Simulation summary

Within r²SCAN+rVV10, the Al-for-Si substitution at the bilayer-graphene/Pnma NiSi(010) coincidence interface (one solute per 1.13 nm² of interface, 4:21 surface-cell match, rotation angle 12.6°, graphene under 2.4% and 1% in-plane strain) (remark: the same calculation in r2SCAN missed its lab check; an idealized interface, with no sites tried inside the graphene) is found to have an effect of solute on work of separation, per solute atom, Rice-Wang (positive = cohesion-enhancing, negative = embrittling), NiSi-side fracture surface carrying the solute of -0.03 eV and a change in work of separation per unit area, solute on the NiSi fracture surface of 0.00 J m⁻².
argon at the Σ5 (310)[001] symmetric tilt grain boundary in fcc copper (A = 0.81 nm² per solute) was studied in PBEsol (remark: only its sign in r2SCAN was checked against measurements), where its Rice-Wang strengthening energy per solute atom (positive = strengthening, negative = embrittling), solute left at its as-cleaved site equals -3.63 eV.